According to Stillinger-Weber (force field), CdHgSTe (R3m) has a Hill shear modulus of 21.06 GPa, a polycrystalline Young's modulus (Hill) of 55.10 GPa, a second-order elastic constant C11 of 71.47 GPa, a second-order elastic constant C12 of 30.68 GPa, a second-order elastic constant C13 of 34.75 GPa and a second-order elastic constant C33 of 91.51 GPa.